Computed values

Crystal  Symmetry  System  Theory  Remark  Result
La4Ni3O8  I4/mmm  Fe substituting for Ni (site 1 of 2), 1 in 6  r²SCAN+rVV10  doubtful: the cells may be in different spin or electronic states, so their differences needn't come from the stated change  substitution energy E_sub -1.32 eV
SiSn  No. 69  neutral H interstitial defect (H_i), 32-atom supercell  HSE06  -  DOS near EF (about ±0.4 eV) 0.156 states/eV per atom
BaCaAl4Se4Te4  No. 21  -  PBEsol  -  ΔEf -1.00 eV atom⁻¹
Sr2AlGeAs  No. 11  -  MACE-MPA-0 (machine-learned potential)  -  G_Hill 15.88 GPa; modulus of elasticity (Hill average) 40.98 GPa; highest Γ-point phonon frequency of the simulation cell 364.5 cm⁻¹; polycrystalline Poisson's ratio ν (Hill average) 0.291; isotropic aggregate VP 3.724 km/s; transverse elastic wave velocity in the polycrystal 2.023 km/s